We ran transition-state theory on ωB97M-V//r²SCAN+rVV10 on the reaction O-H* + MoO2Cl2 → O-MoO2Cl* + HCl at a full inhibitor layer of chlorotrimethylsilane (bound by SiMe3Cl + H* → SiC3H9* + HCl; 2.7 per nm²), less one molecule per cell, on amorphous Al$_{2}$O$_{3}$ surface with an OH density of 7.2 nm⁻² (surface cell area 1.11 nm², p = 10 Pa) (remark: not checked against measurements; one patch of a glass that a learned potential made; the slab has a lower form; with estimated vibrations) and found that its log10(r$_{net}$ / s⁻¹) per site at 250 °C, competing reactions neglected is -0.7, its log10(r$_{net}$ / s⁻¹) per site at 400 °C, competing reactions neglected is -0.7 and its log10(r$_{net}$ / s⁻¹) per site at 550 °C, competing reactions neglected is -0.7.
We ran transition-state theory on r²SCAN+rVV10 on the reaction HfI4 → HfI3* + I* at a full inhibitor layer of 3-hexyne (bound by hexyne → C6H9* + ½ H2; 2.7 per nm²) on bare Cu(111) (1.48 nm² cell, gas at 10 Pa) (remark: not checked against measurements; the inhibitors move aside, over an unknown barrier; the product can fall back, so it assumes a further step that takes 1 s; with estimated vibrations) and found that its log10(r$_{net}$ / s⁻¹) per site at 150 °C, competing reactions neglected is -0.9, its log10(r$_{net}$ / s⁻¹) per site at 250 °C, competing reactions neglected is -2.2 and its log10(r$_{net}$ / s⁻¹) per site at 350 °C, competing reactions neglected is -4.0.
When the reaction O-H* + HfCl4 → O-HfCl3* + HCl at a full inhibitor layer of aniline (bound by aniline → C6H6N* + H*; 1.4 per nm²) on dried amorphous SiO2, with strained, exposed Si and 1.4 free OH per nm² (1.45 nm² cell, gas at 10 Pa) is calculated with transition-state theory on HSE06-D3(BJ)//r²SCAN+rVV10 (remark: not checked against measurements; one patch of a glass that a learned potential made; the slab has a lower form; with estimated vibrations), the log10(r$_{net}$ / s⁻¹) per site at 150 °C, competing reactions neglected is 4.1, the log10(r$_{net}$ / s⁻¹) per site at 250 °C, competing reactions neglected is 4.1 and the log10(r$_{net}$ / s⁻¹) per site at 350 °C, competing reactions neglected is 4.0.
We ran transition-state theory on r²SCAN+rVV10 on the reaction HfCpCl3 → Hf(C5H5)Cl2* + Cl* (HfCpCl3 = trichloro(cyclopentadienyl)hafnium) at a full inhibitor layer of aniline (bound by aniline → C6H6N* + ½ H2; 2.0 per nm²), less one molecule per cell, on clean W(110) surface (surface cell area 1.48 nm², p = 10 Pa) (remark: not checked against measurements; an upper limit; with estimated vibrations) and found that its log10(r$_{net}$ / s⁻¹) per site at 150 °C, competing reactions neglected is 4.1, its log10(r$_{net}$ / s⁻¹) per site at 250 °C, competing reactions neglected is 4.1 and its log10(r$_{net}$ / s⁻¹) per site at 350 °C, competing reactions neglected is 4.1.
We ran transition-state theory on rev-vdW-DF2//r²SCAN+rVV10 on the reaction AlEt3 → AlEt2* + Et* (AlEt3 = triethylaluminium) at a full inhibitor layer of aniline (bound by aniline → C6H6N* + ½ H2; 1.9 per nm²), less one molecule per cell, on clean Ru(0001) surface (surface cell area 1.57 nm², p = 10 Pa) (remark: not checked against measurements; an unconfirmed saddle; the product can fall back, so it assumes a further step that takes 1 s; with estimated vibrations) and found that its log10(r$_{net}$ / s⁻¹) per site at 150 °C, competing reactions neglected is 2.8, its log10(r$_{net}$ / s⁻¹) per site at 250 °C, competing reactions neglected is 2.2 and its log10(r$_{net}$ / s⁻¹) per site at 350 °C, competing reactions neglected is 1.9.
We ran transition-state theory on optB88-vdW//r²SCAN+rVV10 on the reaction Ru(dmbd)(CO)3 → Ru(dmbd)(CO)2* + CO* (Ru(dmbd)(CO)3 = tricarbonyl(2,3-dimethylbutadiene)ruthenium) at a full inhibitor layer of butanal (bound by butanal → C4H7O* + ½ H2; 5.6 per nm²) on clean (100) surface of TiN (surface cell area 1.78 nm², p = 10 Pa) (remark: not checked against measurements; a higher saddle may lie on the way; from a constrained structure, not a true saddle; the inhibitors move aside, over an unknown barrier; the product can fall back, so it assumes a further step that takes 1 s; the true top may be higher; with estimated vibrations) and found that its log10(r$_{net}$ / s⁻¹) per site at 150 °C, competing reactions neglected is -38.2, its log10(r$_{net}$ / s⁻¹) per site at 250 °C, competing reactions neglected is -34.1 and its log10(r$_{net}$ / s⁻¹) per site at 350 °C, competing reactions neglected is -31.2.
When the reaction [C6H5N]H* + Hf(OtBu)4 → [C6H5N]Hf(OtBu)3* + tBuOH (Hf(OtBu)4 = tetrakis(tert-butoxo)hafnium) at a full inhibitor layer of aniline (bound by aniline + OH* → C6H6N* + H2O; 4.2 per nm²) on amorphous HfO$_{2}$ surface with an OH density of 6.7 nm⁻² (surface cell area 1.19 nm², p = 10 Pa) is calculated with transition-state theory on ωB97M-V//r²SCAN+rVV10 (remark: not checked against measurements; crowded by its periodic images; from a constrained structure, not a true saddle; one patch of a glass that a learned potential made; the products lie above the transition state; with estimated vibrations), the log10(r$_{net}$ / s⁻¹) per site at 150 °C, competing reactions neglected is -25.4, the log10(r$_{net}$ / s⁻¹) per site at 250 °C, competing reactions neglected is -22.1 and the log10(r$_{net}$ / s⁻¹) per site at 350 °C, competing reactions neglected is -19.9.
When the reaction Hf(OiPr)4 → Hf(OiPr)3* + OiPr* (Hf(OiPr)4 = tetraisopropoxohafnium) on amorphous Ta$_{2}$O$_{5}$ surface with an OH density of 4.7 nm⁻² (surface cell area 1.27 nm², p = 10 Pa) is calculated with transition-state theory on HSE06-D3(BJ)//r²SCAN+rVV10 (remark: r2SCAN+rVV10 missed its lab check on sticking probabilities; crowded by its periodic images; one patch of a glass that a learned potential made; the adsorbed molecule has a nearly broken bond; the product can fall back, so it assumes a further step that takes 1 s; the saddle may be that of another motion; the slab has a lower form; with estimated vibrations), the log10(r$_{net}$ / s⁻¹) per site at 150 °C, competing reactions neglected is 4.1, the log10(r$_{net}$ / s⁻¹) per site at 250 °C, competing reactions neglected is 4.1, the log10(r$_{net}$ / s⁻¹) per site at 350 °C, competing reactions neglected is 4.0 and the log10(r$_{net}$ / s⁻¹) per site at 450 °C, competing reactions neglected is 3.1.
We ran transition-state theory on optB88-vdW//r²SCAN+rVV10 on the reaction OctPO3H2 → C8H18O3P* + H* (by O-H scission, opening one of the surface's Si-N bonds; OctPO3H2 = octylphosphonic acid) on NH$_{2}$/NH-terminated amorphous Si$_{3}$N$_{4}$ (4.3 NH$_{2}$/nm², 4.3 NH/nm²) (surface cell area 2.33 nm², p = 10 Pa) (remark: r2SCAN+rVV10 missed its lab check on sticking probabilities; a higher saddle may lie on the way; its edge-sharing tetrahedra may be unusually reactive; one patch of a glass that a learned potential made; the product can fall back, so it assumes a further step that takes 1 s; the slab has a lower form) and found that its log10(r$_{net}$ / s⁻¹) per site at 150 °C, competing reactions neglected is 2.1, its log10(r$_{net}$ / s⁻¹) per site at 250 °C, competing reactions neglected is 1.9, its log10(r$_{net}$ / s⁻¹) per site at 350 °C, competing reactions neglected is 0.2 and its log10(r$_{net}$ / s⁻¹) per site at 450 °C, competing reactions neglected is -2.1.
When the reaction GeH4 → GeH3* + H* on 2×1 reconstruction of the Si$_{0.5}$Ge$_{0.5}$ (100) surface terminated with one chlorine per dimerized atom (surface cell area 1.22 nm², p = 10 Pa) is calculated with transition-state theory on rev-vdW-DF2//r²SCAN+rVV10 (remark: this method missed its lab check on sticking probabilities; one random arrangement of the alloy; the product can fall back, so it assumes a further step that takes 1 s; with estimated vibrations), the log10(r$_{net}$ / s⁻¹) per site at 150 °C, competing reactions neglected is -17.0, the log10(r$_{net}$ / s⁻¹) per site at 250 °C, competing reactions neglected is -15.8, the log10(r$_{net}$ / s⁻¹) per site at 350 °C, competing reactions neglected is -15.2 and the log10(r$_{net}$ / s⁻¹) per site at 450 °C, competing reactions neglected is -14.8.
We ran transition-state theory on rev-vdW-DF2//r²SCAN+rVV10 on the reaction O-H* + Mo(cht)(CO)3 → O-Mo(CO)3(cht·H)* (Mo(cht)(CO)3 = tricarbonyl(cycloheptatriene)molybdenum) on Cu$_{2}$O(100) with 5.6×10¹⁴ cm⁻² bridging OH (copper native oxide model) (surface cell area 1.43 nm², p = 10 Pa) (remark: this method missed its lab check on sticking probabilities; a higher saddle may lie on the way; the product can fall back, so it assumes a further step that takes 1 s; with estimated vibrations) and found that its log10(r$_{net}$ / s⁻¹) per site at 150 °C, competing reactions neglected is -11.0, its log10(r$_{net}$ / s⁻¹) per site at 250 °C, competing reactions neglected is -11.8, its log10(r$_{net}$ / s⁻¹) per site at 350 °C, competing reactions neglected is -12.4 and its log10(r$_{net}$ / s⁻¹) per site at 450 °C, competing reactions neglected is -12.8.
We ran transition-state theory on optB88-vdW//r²SCAN+rVV10 on the reaction MoO2Cl* + H2 → MoHOCl(OH)* on amorphous TiO$_{2}$ with 4.1 OH per nm² plus the O-MoO$_{2}$Cl* groups left by O-H* + MoO$_{2}$Cl$_{2}$ → O-MoO$_{2}$Cl* + HCl (surface cell area 1.46 nm², p = 10 Pa) (remark: not checked against measurements; one patch of a glass that a learned potential made; the precursor's own reaction is doubtful; the product can fall back, so it assumes a further step that takes 1 s; with estimated vibrations) and found that its log10(r$_{net}$ / s⁻¹) per site at 150 °C, competing reactions neglected is -17.2, its log10(r$_{net}$ / s⁻¹) per site at 250 °C, competing reactions neglected is -15.2, its log10(r$_{net}$ / s⁻¹) per site at 350 °C, competing reactions neglected is -14.7 and its log10(r$_{net}$ / s⁻¹) per site at 450 °C, competing reactions neglected is -14.4.